First-principles data

rev-vdW-DF2 on r2SCAN+rVV10 geometries run on OSG (SiCOH) with a Si-CH2-Si to Si-O-Si ratio of 1:3 (Si32C16O48H32 cell), one Xe atom (remark: not checked against measurements; the glass is a bond-switching model) finished: solution energy E_sol at the lowest-energy site (gas-phase reference, negative = bound, median over 5 simulation cells) = -0.38 eV
r2SCAN on r2SCAN+rVV10 geometries run on organosilicate glass (SiCOH) with two methyl groups to three Si (modelled as Si27C18O45H54), one Ne atom (remark: not checked against measurements; the glass is a bond-switching model) finished: solution energy E_sol at the lowest-energy site (gas-phase reference, negative = bound, median over 5 simulation cells) = -0.06 eV
r2SCAN+rVV10 run on InGaZnO4 (amorphous), one He atom (remark: not checked against measurements; a learned potential made the glass) finished: solution energy E_sol at the lowest-energy site (gas-phase reference, negative = bound, median over 5 simulation cells) = 0.24 eV, zero-point-corrected solution energy at the lowest-energy site (gas-phase reference, negative when bound, median over 5 cells) = 0.29 eV
r2SCAN+rVV10 run on hydrogenated amorphous silicon carbide (SiC:H) with 42% H (modelled as Si40C44H60), one HF molecule (remark: not checked against measurements; the glass is a bond-switching model) finished: solution energy E_sol at the lowest-energy site (gas-phase reference, negative = bound, median over 5 simulation cells) = -0.45 eV, zero-point-corrected solution energy at the lowest-energy site (gas-phase reference, negative when bound, median over 5 cells) = -0.40 eV
PBE0-D3(BJ) on r2SCAN+rVV10 geometries run on SiO2 glass with six Si atoms per OH group (represented by Si36O75H6), one NH3 molecule (remark: not checked against measurements; the glass is a bond-switching model) finished: solution energy E_sol at the lowest-energy site (gas-phase reference, negative = bound, median over 5 simulation cells) = -0.83 eV
rev-vdW-DF2 on r2SCAN+rVV10 geometries run on Si36F8O68 model of FSG (SiOF) containing 7 atom % F, one Ar atom (remark: not checked against measurements; the glass is a bond-switching model) finished: solution energy E_sol at the lowest-energy site (gas-phase reference, negative = bound, median over 5 simulation cells) = -0.23 eV
rev-vdW-DF2 on r2SCAN+rVV10 geometries run on GeS2 (amorphous), one Ar atom (remark: not checked against measurements; a learned potential made the glass) finished: solution energy E_sol at the lowest-energy site (gas-phase reference, negative = bound, median over 5 simulation cells) = -0.17 eV
r2SCAN+rVV10 run on amorphous Ga2O3, one H2O molecule (remark: not checked against measurements; a learned potential made the glass; for the intact gas, which may also react with the glass; in some cells a lower site may be missing) finished: solution energy E_sol at the lowest-energy site (gas-phase reference, negative = bound, median over 5 simulation cells) = -0.87 eV, zero-point-corrected solution energy at the lowest-energy site (gas-phase reference, negative when bound, median over 5 cells) = -0.75 eV
r2SCAN on r2SCAN+rVV10 geometries run on non-crystalline SiBCN with 8 atom % H (represented by Si28B24N54C8H10), one Ne atom (remark: not checked against measurements; the glass is a bond-switching model) finished: solution energy E_sol at the lowest-energy site (gas-phase reference, negative = bound, median over 5 simulation cells) = -0.06 eV
PBE0-D3(BJ) on r2SCAN+rVV10 geometries run on hydrogenated a-C containing 36 atom % H (C96H54 supercell), one Kr atom (remark: not checked against measurements; the glass is a bond-switching model) finished: solution energy E_sol at the lowest-energy site (gas-phase reference, negative = bound, median over 5 simulation cells) = -0.25 eV
r2SCAN on r2SCAN+rVV10 geometries run on Si40O70 model of amorphous SiOₓ with x = 1.75, one Ar atom (remark: not checked against measurements; the glass is a bond-switching model) finished: solution energy E_sol at the lowest-energy site (gas-phase reference, negative = bound, median over 5 simulation cells) = -0.09 eV
r2SCAN on r2SCAN+rVV10 geometries run on amorphous organosilicate dielectric (SiCOH) containing one -CH3 group per silicon atom (simulated as Si22C22O33H66), one He atom (remark: not checked against measurements; the glass is a bond-switching model) finished: solution energy E_sol at the lowest-energy site (gas-phase reference, negative = bound, median over 5 simulation cells) = 0.01 eV
r2SCAN+rVV10 run on Al2O3 (amorphous), one Ne atom (remark: not checked against measurements; a learned potential made the glass) finished: solution energy E_sol at the lowest-energy site (gas-phase reference, negative = bound, median over 5 simulation cells) = 0.14 eV, zero-point-corrected solution energy at the lowest-energy site (gas-phase reference, negative when bound, median over 5 cells) = 0.17 eV
r2SCAN on r2SCAN+rVV10 geometries run on non-crystalline SiOCN with 11 atom % H (represented by Si40O40N18C10H14), one triplet O2 molecule (remark: not checked against measurements; the glass is a bond-switching model; the search can miss sites where the gas takes an electron or reacts) finished: solution energy E_sol at the lowest-energy site (gas-phase reference, negative = bound, median over 5 simulation cells) = -0.11 eV
rev-vdW-DF2 on r2SCAN+rVV10 geometries run on a-SiCN:H with 39 at.% H (modeled as Si36N22C28H54), one H2 molecule (remark: not checked against measurements; the glass is a bond-switching model) finished: solution energy E_sol at the lowest-energy site (gas-phase reference, negative = bound, median over 5 simulation cells) = -0.13 eV
r2SCAN+rVV10 run on Ta2O5 (amorphous), one H2O molecule (remark: not checked against measurements; a learned potential made the glass; for the intact gas, which may also react with the glass) finished: solution energy E_sol at the lowest-energy site (gas-phase reference, negative = bound, median over 5 simulation cells) = -1.11 eV, zero-point-corrected solution energy at the lowest-energy site (gas-phase reference, negative when bound, median over 5 cells) = -0.98 eV
rev-vdW-DF2 on r2SCAN+rVV10 geometries run on OSG network (SiCOH) of composition Si30C10O55H30 with a third as many CH3 groups as silicon atoms, one Kr atom (remark: not checked against measurements; the glass is a bond-switching model) finished: solution energy E_sol at the lowest-energy site (gas-phase reference, negative = bound, median over 5 simulation cells) = -0.24 eV
r2SCAN on r2SCAN+rVV10 geometries run on Si4O5N2 (amorphous), one NO molecule (remark: not checked against measurements; a learned potential made the glass; the search can miss sites where the gas takes an electron or reacts; in some cells a structure isn't fully relaxed) finished: solution energy E_sol at the lowest-energy site (gas-phase reference, negative = bound, median over 5 simulation cells) = -0.04 eV
r2SCAN on r2SCAN+rVV10 geometries run on Zr2Al2O7 (amorphous), one H2O molecule (remark: not checked against measurements; a learned potential made the glass; for the intact gas, which may also react with the glass) finished: solution energy E_sol at the lowest-energy site (gas-phase reference, negative = bound, median over 5 simulation cells) = -0.41 eV
r2SCAN on r2SCAN+rVV10 geometries run on hydrogenated amorphous Si network (H12Si108) in which 10% of the atoms are H, one H2O molecule (remark: not checked against measurements; a learned potential made the glass; for the intact gas, which may also react with the glass) finished: solution energy E_sol at the lowest-energy site (gas-phase reference, negative = bound, median over 5 simulation cells) = -0.30 eV
r2SCAN+rVV10 run on PSG with a 1:8 P:Si atomic ratio (modeled as Si32P4O74), one Cl2 molecule (remark: not checked against measurements; the glass is a bond-switching model) finished: solution energy E_sol at the lowest-energy site (gas-phase reference, negative = bound, median over 5 simulation cells) = -0.44 eV, zero-point-corrected solution energy at the lowest-energy site (gas-phase reference, negative when bound, median over 5 cells) = -0.41 eV
rev-vdW-DF2 on r2SCAN+rVV10 geometries run on AlN (amorphous), one Ne atom (remark: not checked against measurements; a learned potential made the glass; in some cells counted from a lower form of the glass) finished: solution energy E_sol at the lowest-energy site (gas-phase reference, negative = bound, median over 5 simulation cells) = 1.21 eV
rev-vdW-DF2 on r2SCAN+rVV10 geometries run on normal-density amorphous SiO2 generated by bond switching, one Ne atom (remark: not checked against measurements; the glass is a bond-switching model) finished: solution energy E_sol at the lowest-energy site (gas-phase reference, negative = bound, median over 5 simulation cells) = -0.11 eV
r2SCAN+rVV10 run on Al2SiO5 (amorphous), one He atom (remark: not checked against measurements; a learned potential made the glass; in some cells counted from a lower form of the glass) finished: solution energy E_sol at the lowest-energy site (gas-phase reference, negative = bound, median over 5 simulation cells) = 0.02 eV, zero-point-corrected solution energy at the lowest-energy site (gas-phase reference, negative when bound, median over 5 cells) = 0.05 eV
rev-vdW-DF2 on r2SCAN+rVV10 geometries run on hydrogenated amorphous silicon nitride (SiN:H) with 20% H (modelled as Si44N62H26), one CO2 molecule (remark: not checked against measurements; the glass is a bond-switching model; for the intact gas, which may also react with the glass) finished: solution energy E_sol at the lowest-energy site (gas-phase reference, negative = bound, median over 5 simulation cells) = -0.06 eV
r2SCAN+rVV10 run on BPSG with an atomic ratio B:P:Si = 3:2:14 (modeled as Si28B6P4O75), one He atom (remark: not checked against measurements; the glass is a bond-switching model) finished: solution energy E_sol at the lowest-energy site (gas-phase reference, negative = bound, median over 5 simulation cells) = -0.04 eV, zero-point-corrected solution energy at the lowest-energy site (gas-phase reference, negative when bound, median over 5 cells) = -0.03 eV
PBE0-D3(BJ) on r2SCAN+rVV10 geometries run on Si-rich a-SiN:H with 13 at.% H (Si52N56H16 model), one H2O molecule (remark: not checked against measurements; the glass is a bond-switching model; for the intact gas, which may also react with the glass) finished: solution energy E_sol at the lowest-energy site (gas-phase reference, negative = bound, median over 5 simulation cells) = -0.56 eV
rev-vdW-DF2 on r2SCAN+rVV10 geometries run on Si44O66 model of amorphous SiOₓ with x = 1.5, one H2 molecule (remark: not checked against measurements; the glass is a bond-switching model) finished: solution energy E_sol at the lowest-energy site (gas-phase reference, negative = bound, median over 5 simulation cells) = -0.14 eV
r2SCAN on r2SCAN+rVV10 geometries run on a-SiCN:H with 21 at.% H (modeled as Si46N32C26H28), one Ar atom (remark: not checked against measurements; the glass is a bond-switching model) finished: solution energy E_sol at the lowest-energy site (gas-phase reference, negative = bound, median over 5 simulation cells) = 0.06 eV
rev-vdW-DF2 on r2SCAN+rVV10 geometries run on amorphous Nb2O5, one Ne atom (remark: not checked against measurements; a learned potential made the glass) finished: solution energy E_sol at the lowest-energy site (gas-phase reference, negative = bound, median over 5 simulation cells) = -0.04 eV
rev-vdW-DF2 on r2SCAN+rVV10 geometries run on ZrO2 (amorphous), one He atom (remark: not checked against measurements; a learned potential made the glass) finished: solution energy E_sol at the lowest-energy site (gas-phase reference, negative = bound, median over 5 simulation cells) = 0.23 eV